First-principles data

* LiTl2MnCl6 [P-3m1]: DFT (r2SCAN) θCW 231 K